{"formula": "SrZn2P2", "sg": "P-3m1", "xc": "vdW-DF-C09", "remark": "doubtful", "average electron effective mass [m_e]": 0.31}
{"formula": "S3 Sb1 Y1", "sg": "P2_1/m", "xc": "DFT (PBEsol)", "average electron effective mass [m_e]": 0.73}
{"formula": "Cd4 Mg1 S1 Se4", "sg": "R3m", "xc": "DFT-LDA", "average electron effective mass [m_e]": 0.07}
{"formula": "O1 S1 Y1", "sg": "Cmce", "xc": "r2SCAN meta-GGA", "remark": "doubtful", "average electron effective mass [m_e]": 0.54}
{"formula": "Ga1 O4 Ta1", "sg": "Cmmm", "xc": "DFT-LDA", "average electron effective mass [m_e]": 0.59}
{"formula": "Al1 Cu2 In1 S3 Se1", "sg": "P1", "xc": "HSE06 hybrid DFT", "average electron effective mass [m_e]": 0.20}
{"formula": "TeAsCl", "sg": "P63mc", "xc": "GAM", "average electron effective mass [m_e]": 0.22}
{"formula": "Ag2AsPN4", "sg": "I-4", "xc": "r²SCAN+D3(BJ)-ATM", "average electron effective mass [m_e]": 0.31}
{"formula": "Ba1 Cl6 Cs1 Ga1", "sg": "P312", "xc": "MS-B86bl", "average electron effective mass [m_e]": 1.17}
{"formula": "Ag2 Al3 Cu1 S6", "sg": "C2", "xc": "r²SCAN+D3(BJ)-ATM", "average electron effective mass [m_e]": 0.25}
{"formula": "Cd4 Pb2 S1 Se3 Te2", "sg": "C2", "xc": "PBEsol+D3(BJ)", "average electron effective mass [m_e]": 0.31}
{"formula": "Cl1 I5 In2 K1 La1", "sg": "P1", "xc": "DFT-LDA", "remark": "doubtful", "average electron effective mass [m_e]": 1.66}
{"formula": "ZnGa2STe3", "sg": "P1", "xc": "DFT (PBEsol)", "average electron effective mass [m_e]": 0.19}
{"formula": "Br1 Fr1 I1 Tl1", "sg": "P2/m", "xc": "HSE06 hybrid DFT", "average electron effective mass [m_e]": 0.43}
{"formula": "Al2B6N5P3", "sg": "P3m1", "xc": "DFT-LDA", "remark": "doubtful: the gap is so narrow that the bands may be inverted", "average electron effective mass [m_e]": 0.67}
{"formula": "TiAsPS6", "sg": "R3", "xc": "rVV10", "average electron effective mass [m_e]": 1.91}